Compound & Symmetry & Case & Theory & Remark & Highest optical phonon frequency at Γ [cm⁻¹] \\
\hline
W3Al4 intermetallic & I4/mmm, tetragonal & with the lattice vectors of W3Si4 & DFT-PBEsol & without LO-TO splitting & 417 \\
Al2In3P2As3 & R3m, rhombohedral & - & MACE-MPA-0 (machine-learned potential) & without LO-TO splitting & 408 \\